Computed values

decomposition of adsorbed SiClF2 to adsorbed SiClF and adsorbed F on silicon-terminated HfSi(210) (indexed with b < c < a) | RPBE//rev-vdW-DF2 (remark: not checked against measurements) | reaction energy E_rxn, non-interacting separate adsorbates: -0.13 eV
Mo-for-Si substitution at the (113) twin interface in TiSi2 with the C54 structure, one impurity atom per 0.72 nm², a being the shortest cell edge and c the longest | RPBE (remark: not checked against measurements; the fracture surfaces are metastable; may depend strongly on the coverage) | solute-induced change in the work of separation per solute atom in the Rice-Wang model, lowest-energy site on either fracture surface (negative = embrittling): 0.65 eV
magnesium substituting for gallium together with added hydrogen near the amorphous HfO2/amorphous InGaZnO4 interface, a-InGaZnO4 side of interface 1, d = 3.1 Å | HISS (remark: one site in one model; a metastable level in HSE06; the glass itself may hold the carrier; involves a charge at which the stack's own anions bond to each other; its depth differs with its charge; the same calculation in HSE06 missed its lab check) | (+2/+1) charge transition level above the a-InGaZnO4 VBM: 3.41 eV
initially clean Nb(110) after adsorption of 19.6 F atoms per nm², removal of one surface atom as NbF3(g), periodic surface cell, 0.92 nm² in area | RPBE//r²SCAN+rVV10 (remark: not checked against measurements; a rebuilt layer, which a real surface needn't reach; an upper bound) | minimum removal energy over the sites sampled, any ligands coming from the surface: 3.96 eV
V at the coincidence interface of Cu(111) with Ru(0001), one solute atom per 0.72 nm², matched at 13:12 surface cells, rotated by 16.1°, Ru strained by -2.7% and -2.7% | RPBE (remark: not checked against measurements; an idealized interface, with no sites tried inside the Ru) | segregation energy at the most stable site, relative to a substitutional site in bulk Cu (negative = favorable segregation): -1.03 eV
Co(Me-amd)2 adsorbed on Co/Si-terminated CoSi(100) precovered with 20.5 Co per nm², 1.56 nm² cell, Me-amd: N,N'-dimethylacetamidinate | rev-vdW-DF2 | net Bader charge of the adsorbate: -0.49 e | work function change upon adsorption, ΔΦ: -1.53 eV | maximum harmonic vibrational wavenumber of the adsorbate: 3080 cm-1
beta-Si3N4, magnesium–carbon defect pair (MgSi–CSi), charge -1, spin 1/2, about C1 symmetry, nucleus: N with 2 Si at 1.70 Å, with the most spin | HSE06 | PAW-sphere p spin population of the atom: 0.435 electrons
amorphous In-Zn oxide (In:Zn = 1:3), In atom (bonded to 6 O at 2.09 to 2.27 Å), defect-free, quenched sample 5 | r2SCAN (remark: such values missed their lab check, which had only other elements; a learned potential made the glass; the sign means little, as η is near 1) | ¹¹⁵In nuclear quadrupole coupling constant (C_Q): 161 MHz | EFG tensor asymmetry: 0.91